Calculated properties

CoNi14Cu in Amm2 | DFT (r2SCAN) | average QTAIM charge of Co: 0.21 e | average QTAIM charge of Ni: -0.01 e | average QTAIM charge of Cu: 0.00 e
La4NiSi3 in #25 | DFT (r2SCAN) | average QTAIM charge of La: 1.19 e | average QTAIM charge of Ni: -1.14 e | average QTAIM charge of Si: -1.21 e
Sr4Ag2Zn in #166 | DFT (r2SCAN) | average QTAIM charge of Sr: 1.21 e | average QTAIM charge of Ag: -1.78 e | average QTAIM charge of Zn: -1.28 e
Ti3CoC in #63 | DFT (r2SCAN) | average QTAIM charge of Ti: 1.33 e | average QTAIM charge of Co: -1.91 e | average QTAIM charge of C: -2.08 e
CaRh2TeO6 in #146 | DFT (r2SCAN) | average QTAIM charge of Ca: 1.63 e | average QTAIM charge of Rh: 1.33 e | average QTAIM charge of Te: 2.34 e | average QTAIM charge of O: -1.10 e
Sr2Ag17 in R-3m | DFT (r2SCAN) | average QTAIM charge of Sr: 1.44 e | average QTAIM charge of Ag: -0.17 e
Th3PaSe4 in I4/mmm | r²SCAN+rVV10 | average QTAIM charge of Th: 1.68 e | average QTAIM charge of Pa: 1.57 e | average QTAIM charge of Se: -1.65 e
Ce2P3N7 in C2/c | DFT (r2SCAN) | average QTAIM charge of Ce: 2.05 e | average QTAIM charge of P: 3.57 e | average QTAIM charge of N: -2.12 e
LiBaBiSe3 in #11 | r²SCAN+rVV10 | average QTAIM charge of Li: 0.87 e | average QTAIM charge of Ba: 1.46 e | average QTAIM charge of Bi: 1.19 e | average QTAIM charge of Se: -1.17 e
LaFeC in #69 | r²SCAN+rVV10 | average QTAIM charge of La: 0.95 e | average QTAIM charge of Fe: 0.52 e | average QTAIM charge of C: -1.47 e
Nb2CSb2 in R-3m | r²SCAN+rVV10 | average QTAIM charge of Nb: 1.32 e | average QTAIM charge of C: -1.89 e | average QTAIM charge of Sb: -0.38 e
La6MgCo3 in #36 | DFT (r2SCAN) | average QTAIM charge of La: 0.81 e | average QTAIM charge of Mg: 0.29 e | average QTAIM charge of Co: -1.72 e
PtGe3P2 in #1 | DFT (r2SCAN) | average QTAIM charge of Pt: -0.60 e | average QTAIM charge of Ge: 0.54 e | average QTAIM charge of P: -0.51 e
YHf3Rh4 in #166 | DFT (r2SCAN) | average QTAIM charge of Y: 1.67 e | average QTAIM charge of Hf: 1.60 e | average QTAIM charge of Rh: -1.61 e
MnRu2Ir5 in #139 | DFT (r2SCAN) | average QTAIM charge of Mn: 1.00 e | average QTAIM charge of Ru: 0.29 e | average QTAIM charge of Ir: -0.32 e
MgCdNp2O8 in #65 | r²SCAN+U | average QTAIM charge of Mg: 1.78 e | average QTAIM charge of Cd: 1.41 e | average QTAIM charge of Np: 2.85 e | average QTAIM charge of O: -1.11 e